First-principles data

Task: estimate the HISS result for the point defect Co_Zr in monoclinic zirconium oxide (total magnetic moment 5 μB for q = +2 and 4 μB for q = +1) (remark: the same atoms are lower as another defect; the spin is unsure; such values missed their lab check).
Answer: structural relaxation energy of the q = +2 state from the atomic positions of the q = +1 state 1.11 eV, HR factor, q = +2, starting at the q = +1 geometry 27, ħΩ (charge +2, +2/+1 configuration coordinate) 35 meV, structural relaxation energy of the q = +1 state from the atomic positions of the q = +2 state 1.61 eV, HR factor, q = +1, starting at the q = +2 geometry 42 and ħΩ (charge +1, +2/+1 configuration coordinate) 34 meV

Q: What does HISS give for the point defect H_i in β-trisilicon tetranitride (net magnetization 0 μB (q = +1), 1 μB (q = 0), metastable geometry for q = +1) (remark: a lower electronic state was found; one charge is never the lowest (negative U); such values missed their lab check)?
A: The structural relaxation energy of the q = +1 state from the atomic positions of the q = 0 state is 4.81 eV.

Task: estimate the DD-r2SCAN result for the point defect W_Ga in wurtzite gallium(III) nitride (total magnetic moment 1 μB for q = +2 and 2 μB for q = +1) (remark: such values missed their lab check).
Answer: structural relaxation energy of the q = +2 state from the atomic positions of the q = +1 state 0.66 eV, HR factor, q = +2, starting at the q = +1 geometry 11, ħΩ (charge +2, +2/+1 configuration coordinate) 54 meV, structural relaxation energy of the q = +1 state from the atomic positions of the q = +2 state 0.65 eV, HR factor, q = +1, starting at the q = +2 geometry 11 and ħΩ (charge +1, +2/+1 configuration coordinate) 52 meV

Task: estimate the r2SCAN result for the point defect Ga_i in monoclinic gallia (total magnetic moment 1 μB for q = +2 and 0 μB for q = +1) (remark: one charge is never the lowest (negative U); from an extrapolated curve; such values missed their lab check).
Answer: structural relaxation energy of the q = +1 state from the atomic positions of the q = +2 state 0.70 eV and HR factor, q = +1, starting at the q = +2 geometry 17

Task: estimate the HISS result for Au on Ga's site in InGaZnO4 in P2/m (with its cations ordered, net spin 0 μB at charge 0 and 1 μB at charge -1) (remark: such values missed their lab check).
Answer: structural relaxation energy of the q = 0 state from the atomic positions of the q = -1 state 1.33 eV, HR factor, q = 0, starting at the q = -1 geometry 49, ħΩ (charge 0, 0/-1 configuration coordinate) 23 meV, structural relaxation energy of the q = -1 state from the atomic positions of the q = 0 state 1.55 eV, HR factor, q = -1, starting at the q = 0 geometry 65 and ħΩ (charge -1, 0/-1 configuration coordinate) 21 meV

Q: What does HISS give for interstitial Mo in monoclinic HfO2 in P21/c (net spin 1 μB at charge +5 and 2 μB at charge +4) (remark: the spin is unsure; an unsure charge correction; such values missed their lab check)?
A: The structural relaxation energy of the q = +5 state from the atomic positions of the q = +4 state is 1.02 eV, the HR factor, q = +5, starting at the q = +4 geometry is 21, the ħΩ (charge +5, +5/+4 configuration coordinate) is 42 meV, the structural relaxation energy of the q = +4 state from the atomic positions of the q = +5 state is 1.05 eV, the HR factor, q = +4, starting at the q = +5 geometry is 22 and the ħΩ (charge +4, +5/+4 configuration coordinate) is 41 meV.

Q: What does HSE06 give for W on Hf's site in HfZrO4 in Pc (net spin 1 μB at charge +1 and 2 μB at charge 0) (remark: such values missed their lab check)?
A: The structural relaxation energy of the q = +1 state from the atomic positions of the q = 0 state is 0.94 eV, the HR factor, q = +1, starting at the q = 0 geometry is 17, the ħΩ (charge +1, +1/0 configuration coordinate) is 48 meV, the structural relaxation energy of the q = 0 state from the atomic positions of the q = +1 state is 0.94 eV, the HR factor, q = 0, starting at the q = +1 geometry is 18 and the ħΩ (charge 0, +1/0 configuration coordinate) is 47 meV.

Q: What does r2SCAN give for the point defect Pd_Si in alpha-quartz silicon dioxide (total magnetic moment 0 μB for q = -2 and 1 μB for q = -3) (remark: a lower electronic state was found; an unsure charge correction; one charge would lose its carrier to a band; a lower state was found; from an extrapolated curve; such values missed their lab check)?
A: The structural relaxation energy of the q = -3 state from the atomic positions of the q = -2 state is 1.69 eV.

Q: What does DD-r2SCAN give for the H_i–Au_Si complex in diamond cubic elemental silicon (total magnetic moment 2 μB for q = 0 and 1 μB for q = -1) (remark: the spin is unsure; such values missed their lab check)?
A: The structural relaxation energy of the q = 0 state from the atomic positions of the q = -1 state is 0.18 eV and the structural relaxation energy of the q = -1 state from the atomic positions of the q = 0 state is 0.16 eV.

Task: estimate the HSE06 result for the point defect Ni_Al in wurtzite aluminium nitride (total magnetic moment 2 μB for q = +1 and 3 μB for q = 0) (remark: such values missed their lab check).
Answer: structural relaxation energy of the q = +1 state from the atomic positions of the q = 0 state 0.47 eV, HR factor, q = +1, starting at the q = 0 geometry 6.7, ħΩ (charge +1, +1/0 configuration coordinate) 54 meV, structural relaxation energy of the q = 0 state from the atomic positions of the q = +1 state 0.53 eV, HR factor, q = 0, starting at the q = +1 geometry 7.4 and ħΩ (charge 0, +1/0 configuration coordinate) 59 meV

Q: What does DD-r2SCAN give for the point defect C_i in 4H-carborundum (total magnetic moment 1 μB for q = +1 and 2 μB for q = 0) (remark: the spin is unsure; such values missed their lab check)?
A: The structural relaxation energy of the q = +1 state from the atomic positions of the q = 0 state is 0.46 eV, the HR factor, q = +1, starting at the q = 0 geometry is 6.1, the ħΩ (charge +1, +1/0 configuration coordinate) is 68 meV, the structural relaxation energy of the q = 0 state from the atomic positions of the q = +1 state is 0.48 eV, the HR factor, q = 0, starting at the q = +1 geometry is 6.1 and the ħΩ (charge 0, +1/0 configuration coordinate) is 72 meV.

Task: estimate the HSE06 result for the point defect C_i in corundum (aluminium oxide) (total magnetic moment 0 μB for q = 0 and 1 μB for q = -1) (remark: a lower electronic state was found; such values missed their lab check).
Answer: structural relaxation energy of the q = 0 state from the atomic positions of the q = -1 state 1.77 eV, HR factor, q = 0, starting at the q = -1 geometry 33, ħΩ (charge 0, 0/-1 configuration coordinate) 47 meV, structural relaxation energy of the q = -1 state from the atomic positions of the q = 0 state 1.74 eV, HR factor, q = -1, starting at the q = 0 geometry 31 and ħΩ (charge -1, 0/-1 configuration coordinate) 48 meV